DFT results

DFT (r2SCAN) run on β-tantalum [P42/mnm, No. 136], single yttrium impurity atom finished: heat of solution of yttrium on the tantalum sublattice = 1.82 eV, Ta-site substitutional solution enthalpy of Y at solute saturation = 1.82 eV, relaxation volume of Y on the Ta site = 7.7 Å3